When Mg on Hf's site next to N on O's site in HfO2 (Pca21) (charge +3, at a 3-fold site of O, C1 symmetry, local vibrational mode: the highest of 3) is calculated with r2SCAN, the kinetic energy distribution (KED) fraction for the N atom in the defect is 0.56, the normalized kinetic energy distribution (KED) weight in the mode for a neighboring O atom 1.27 Å away from the defect's N is 0.22 and the normalized kinetic energy distribution (KED) weight in the mode for a neighboring O atom 1.26 Å away from the defect's N is 0.22.
When O on P's site next to P on In's site in zinc-blende InP (F-43m) (charge +1, C3v symmetry, local vibrational mode: the 3rd highest of 7 found about its light atoms) is calculated with r2SCAN (remark: further local modes may be missing), the kinetic energy distribution (KED) fraction for the P atom in the defect is 0.32, the fraction of the mode's kinetic energy on one P atom 2.27 Å from the defect P (largest among 3 such atoms) is 0.23, the proportion of the mode's vibrational kinetic energy localised on one P neighbour 2.27 Å from the P of the defect (2nd highest of 3 such neighbours) is 0.21, the proportion of the mode's vibrational kinetic energy localized on one P neighbor 2.27 Å from the P of the defect (3rd highest of 3 such neighbors) is 0.19 and the displacement angle θ relative to ⟨111⟩ (defect P) is 3 °.
When a defect pair of a native F interstitial and Na on the Ca site in cubic CaF₂ (calcium fluoride) (No. 225) (charge 0, Cs symmetry, local vibrational mode: the highest of 3, an asymmetric F-F-F stretch) is calculated with r2SCAN (remark: the structure may be metastable in r2SCAN; the structure changed as it relaxed), the kinetic energy distribution (KED) fraction for the F atom in the defect is 0.53, the fractional contribution to the kinetic energy of the mode from one fluorine atom located 1.69 Å from the defect fluorine is 0.25, the fractional contribution to the kinetic energy of the mode from one fluorine atom located 1.76 Å from the defect fluorine is 0.14 and the displacement angle θ relative to ⟨100⟩ (defect F) is 2 °.
When Ga on In's site next to N on O's site in bixbyite In2O3 (Ia-3) (charge +3, C1 symmetry, local vibrational mode: the only one, mainly a stretch of O-N) is calculated with r2SCAN, the kinetic energy distribution (KED) fraction for the N atom in the defect is 0.53, the normalized kinetic energy distribution (KED) weight in the mode for a neighboring O atom 1.25 Å away from the defect's N is 0.47 and the displacement angle θ relative to ⟨110⟩ (defect N) is 17 °.
When a defect pair of Li on the Ga site and F on the N site in wurtzite GaN (charge 0, Cs symmetry, local vibrational mode: the 3rd highest of 6, mostly of atoms other than the defect's Li and F, in a phonon gap) is calculated with r2SCAN, the normalized kinetic energy distribution (KED) weight in the mode for a neighboring N atom 1.97 Å away from the defect's Li is 0.27, the kinetic energy distribution (KED) fraction for the more strongly contributing of 2 N atoms located 1.96 Å from the defect Li is 0.20, the fractional contribution to the mode's kinetic energy from the smaller contributor of 2 nitrogen atoms 1.96 Å from the defect's lithium is 0.19 and the kinetic energy distribution (KED) fraction for the Li atom in the defect is 0.03.
We ran r2SCAN on a defect pair of Hf on the Zr site and C on the O site in m-ZrO₂ (charge +4, at a 3-fold site of O, C1 symmetry, local vibrational mode: the 2nd highest of 3, an asymmetric O-C-O stretch) (remark: the structure may be metastable in r2SCAN) and found that its kinetic energy distribution (KED) fraction for the C atom in the defect is 0.65, its normalized kinetic energy distribution (KED) weight in the mode for a neighboring O atom 1.32 Å away from the defect's C is 0.24 and its normalized kinetic energy distribution (KED) weight in the mode for a neighboring O atom 1.30 Å away from the defect's C is 0.09.
We ran r2SCAN on a defect pair of Si on the La site and Al on the La site in A-type La₂O₃ (charge -1, C1 symmetry, local vibrational mode: the 5th highest of 7, mainly a stretch of O-Al) (remark: the structure may be metastable in r2SCAN) and found that its normalized kinetic energy distribution (KED) weight in the mode for a neighboring O atom 1.80 Å away from the defect's Al is 0.45, its normalized kinetic energy distribution (KED) weight in the mode for a neighboring O atom 1.82 Å away from the defect's Al is 0.27, its kinetic energy distribution (KED) fraction for the Al atom in the defect is 0.10, its normalized kinetic energy distribution (KED) weight in the mode for a neighboring O atom 1.77 Å away from the defect's Al is 0.09 and its normalized kinetic energy distribution (KED) weight in the mode for a neighboring O atom 1.79 Å away from the defect's Al is 0.06.
We ran r2SCAN on a defect pair of an interstitial H atom and B on the Ga site in zinc blende GaAs (No. 216) (charge +1, Cs symmetry, local vibrational mode: the 5th highest of 6, shared by the defect's B and H) (remark: the structure may be metastable in r2SCAN) and found that its kinetic energy distribution (KED) fraction for the B atom in the defect is 0.63, its kinetic energy distribution (KED) fraction for the H atom in the defect is 0.30, its normalized kinetic energy distribution (KED) weight in the mode for a neighboring As atom 2.15 Å away from the defect's B is 0.05 and its displacement angle θ relative to ⟨111⟩ (defect B) is 16 °.
We ran r2SCAN on B on Ge's site next to P on Ge's site in diamond-cubic Ge (Fd-3m) (at the measured lattice, charge 0, C3v symmetry, local vibrational mode: the 2nd highest of 4, mainly a stretch of P-B) and found that its kinetic energy distribution (KED) fraction for the B atom in the defect is 0.87, its kinetic energy distribution (KED) fraction for the P atom in the defect is 0.10 and its displacement angle θ relative to ⟨111⟩ (defect B) is 0 °.
When a defect pair of Si on the B site and C on the As site in zinc blende BAs (charge 0, C3v symmetry, local vibrational mode: the 9th highest of 9, shared by the defect's C and Si, in a phonon gap) is calculated with r2SCAN, the kinetic energy distribution (KED) fraction for the Si atom in the defect is 0.48, the kinetic energy distribution (KED) fraction for the C atom in the defect is 0.14, the fraction of the mode's kinetic energy on an As atom 2.33 Å from the defect's Si (largest fraction among 3 such atoms) is 0.07, the fractional contribution to the mode's kinetic energy from the 2nd largest contributor of 3 arsenic atoms 2.33 Å from the defect's silicon is 0.07, the proportion of the vibrational mode's kinetic energy carried by an As neighbour 2.33 Å away from the Si of the defect (3rd greatest share of 3 such neighbours) is 0.07 and the displacement angle θ relative to ⟨111⟩ (defect Si) is 1 °.
When a defect pair of Zn on the Sn site and N on the O site in rutile SnO₂ (charge +3, C1 symmetry, local vibrational mode: the highest of 3) is calculated with r2SCAN, the kinetic energy distribution (KED) fraction for the N atom in the defect is 0.52, the normalized kinetic energy distribution (KED) weight in the mode for a neighboring O atom 1.26 Å away from the defect's N is 0.31, the normalized kinetic energy distribution (KED) weight in the mode for a neighboring O atom 1.27 Å away from the defect's N is 0.17 and the angle of the mode eigenvector to the crystallographic c axis at the defect's nitrogen atom is 44 °.
When a defect pair of an interstitial H atom and W on the Hf site in HfZrO₄ (hafnium zirconium oxide) (No. 7) (polar orthorhombic phase, Hf and Zr in alternate (001) planes, charge -2, C1 symmetry, local vibrational mode: the highest of 3, mainly a stretch of W-H) is calculated with r2SCAN, the kinetic energy distribution (KED) fraction for the H atom in the defect is 0.99.
We ran r2SCAN on a defect pair of an interstitial H atom and an O vacancy in hexagonal GeO₂ (charge +1, C1 symmetry, local vibrational mode: the highest of 4, mainly a stretch of O-H) and found that its kinetic energy distribution (KED) fraction for the H atom in the defect is 0.94, its normalized kinetic energy distribution (KED) weight in the mode for a neighboring O atom 1.00 Å away from the defect's H is 0.06 and its angle of the mode eigenvector to the crystallographic c axis at the defect's hydrogen atom is 89 °.
When a defect pair of an interstitial H atom and Nb on the W site in tungstenite (WS₂) (No. 194) (2H polytype, at the measured lattice, charge 0, C2v symmetry, local vibrational mode: the 2nd highest of 5) is calculated with r2SCAN, the kinetic energy distribution (KED) fraction for the H atom in the defect is 1 and the angle of the mode eigenvector to the crystallographic c axis at the defect's hydrogen atom is 90 °.
When C on Si's site next to C on Si's site in 3C-SiC (F-43m) (3C polytype, charge +1, Cs symmetry, local vibrational mode: the 5th highest of 5, mainly a stretch of C-C, in a phonon gap) is calculated with r2SCAN, the fractional contribution to the mode kinetic energy from one C neighbor 1.69 Å from the defect's C is 0.54, the squared mass-weighted eigenvector weight on the defect's C having the longer C-C nearest-neighbor distance is 0.10, the mode KE fraction on C at 1.68 Å from the defect C (maximum over 2 such atoms) is 0.05 and the mode localisation by kinetic energy fraction on the more weakly participating of 2 C neighbours 1.68 Å from the defect's C is 0.04.
We ran r2SCAN on N on O's site next to N on O's site in rhombohedral LaAlO3 (R-3c) (charge +4, C1 symmetry, local vibrational mode: the only one, mainly a stretch of N-N) (remark: the structure may be metastable in r2SCAN) and found that its fractional contribution of one of the defect's two nitrogen atoms to the kinetic energy of the mode is 0.50, its mode kinetic energy fraction on the second of the defect's two N atoms is 0.50 and its vibration angle from the c-axis for one of the two defect N atoms is 86 °.
When a defect pair of an interstitial H atom and an As vacancy in B3 AlAs (charge 0, C2v symmetry, local vibrational mode: the highest of 7, an asymmetric Al-H-Al stretch) is calculated with r2SCAN (remark: the cell may be too small; may depend on the cell's size and k-points), the kinetic energy distribution (KED) fraction for the H atom in the defect is 0.99 and the displacement angle θ relative to ⟨110⟩ (defect H) is 0 °.
When Si on Al's site next to interstitial H in theta-Al2O3 (C2/m) (charge 0, C1 symmetry, local vibrational mode: the highest of 3, mainly a stretch of Si-H) is calculated with r2SCAN, the kinetic energy distribution (KED) fraction for the H atom in the defect is 0.98.
When B on the Mg site in cubic MgO (magnesium oxide) (No. 225) (charge 0, C3v symmetry, local vibrational mode: the highest of 2) is calculated with r2SCAN, the kinetic energy distribution (KED) fraction for the B atom in the defect is 0.68, the fraction of the mode's kinetic energy on an O atom 1.55 Å from the defect's B (largest fraction among 3 such atoms) is 0.09, the fractional contribution to the mode's kinetic energy from the 2nd largest contributor of 3 oxygen atoms 1.55 Å from the defect's boron is 0.08, the proportion of the vibrational mode's kinetic energy carried by an O neighbour 1.55 Å away from the B of the defect (3rd greatest share of 3 such neighbours) is 0.07 and the displacement angle θ relative to ⟨111⟩ (defect B) is 6 °.
We ran r2SCAN on a defect pair of an interstitial Li atom and Cu on the Zn site in wurtzite ZnO (No. 186) (charge 0, Cs symmetry, local vibrational mode: the highest of 7, mostly of atoms other than the defect's Li) and found that its mode KE fraction on one nearby O is 0.57, its kinetic energy distribution (KED) fraction for one copper atom 2.19 Å from the defect's lithium is 0.20 and its normalized kinetic energy distribution (KED) weight in the mode for a neighboring O atom 2.13 Å away from the defect's Li is 0.14.
When Si on Ga's site next to interstitial H in zinc-blende GaP (F-43m) (charge 0, C3v symmetry, local vibrational mode: the 2nd highest of 4, a bend or wag of H across its bond to Si, 2-fold degenerate) is calculated with r2SCAN, the kinetic energy distribution (KED) fraction for the H atom in the defect is 0.98.
When a defect pair of Y on the Hf site and N on the O site in tetragonal HfSiO₄ (No. 141) (charge 0, Cs symmetry, local vibrational mode: the only one, mainly a stretch of Si-N, in a phonon gap) is calculated with r2SCAN, the kinetic energy distribution (KED) fraction for the N atom in the defect is 0.74, the kinetic energy distribution (KED) fraction for one silicon atom 1.75 Å from the defect's nitrogen is 0.20 and the angle of the mode eigenvector to the crystallographic c axis at the defect's nitrogen atom is 60 °.
When a defect pair of an Y vacancy and N on the O site in bixbyite Y₂O₃ (charge +4, C1 symmetry, local vibrational mode: the 6th highest of 6, mostly of atoms other than the defect's N) is calculated with r2SCAN, the normalized kinetic energy distribution (KED) weight in the mode for a neighboring O atom 1.26 Å away from the defect's N is 0.37, the normalized kinetic energy distribution (KED) weight in the mode for a neighboring O atom 1.24 Å away from the defect's N is 0.34, the normalized kinetic energy distribution (KED) weight in the mode for a neighboring O atom 1.27 Å away from the defect's N is 0.22 and the kinetic energy distribution (KED) fraction for the N atom in the defect is 0.07.
We ran r2SCAN on a defect pair of Si on the Al site and Si on the Al site in w-AlN (charge 0, C1 but nearly Cs symmetry, local vibrational mode: the highest of 2, mainly a stretch of N-Si) (remark: may lie within the host's longitudinal optical band) and found that its normalized kinetic energy distribution (KED) weight in the mode for a neighboring N atom 1.71 Å away from the defect's Si is 0.60 and its E_kin(atom)/E_kin(mode) for the defect Si closer to its nearest N is 0.19.